Within HISS, AlCo2Fe (Fm-3m) (-1% biaxial strain in the (001) plane) is found to have a lowest Γ-point phonon frequency excluding acoustic modes (imaginary reported as negative) of 231.7 cm^-1.

Xe (P63/mmc) (at 1.5 GPa) was studied in LDA, where its lowest Γ-point phonon frequency excluding acoustic modes (imaginary reported as negative) equals 35.80 cm^-1.